Calculated properties

| Crystal | Symmetry | System | Theory | E_vac − E_F [eV] |
|---|---|---|---|---|
| (001)-oriented AsCrO₃ScSr₂ surface | P4/nmm | terminated by O over Sr | r²SCAN | 2.81 |
| (101)-oriented CuP₂Sm surface | I4/mmm | terminated by P over Cu | r²SCAN | 4.03 |
| (0001)-oriented IrNiO₆Pt surface | P-31c | terminated by Ni over 3 O | r²SCAN | 4.79 |
| CoAl2Si2 | C2/m | (100) surface, ending in 2 Al over Si | r²SCAN | 4.45 |